Computed values

Within HSE06, interstitial-type H defect near the boundary of non-crystalline La2O3 on non-crystalline SiO2 (host a-La2O3, depth from interface 2: 5.3 Å, bonded neighbors: 1 O at q = +1, 3 La at q = -1) (remark: one site in one model; a metastable level; the H stays a proton, with its electrons on the stack's own atoms; not converged with the cell's size; this method missed its lab check) is found to have a +1/0 trap level above the valence band edge of amorphous La2O3 of 4.15 eV, a CTL (+1/0) depth below the a-La2O3 CBM of 0.58 eV, a +1/0 trap level above the valence band edge of amorphous SiO2 of 6.22 eV, a CTL (+1/0) depth below the a-SiO2 CBM of 1.26 eV, a 0/-1 trap level above the valence band edge of amorphous La2O3 of 2.37 eV and a CTL (0/-1) depth below the a-La2O3 CBM of 2.36 eV.
Within HSE06, a-La2O3/a-HfO2 interface with a nearby oxygen vacancy (interface 1, depth 5.4 Å into a-HfO2, 3 hafnium neighbors) (remark: one site in one model; a metastable level; the carrier is trapped on other atoms nearby; this method missed its lab check) is found to have a -1/-2 trap level above the valence band edge of amorphous La2O3 of 3.69 eV, a CTL (-1/-2) depth below the a-La2O3 CBM of 1.04 eV, a -1/-2 trap level above the valence band edge of amorphous HfO2 of 4.36 eV and a CTL (-1/-2) depth below the a-HfO2 CBM of 1.19 eV.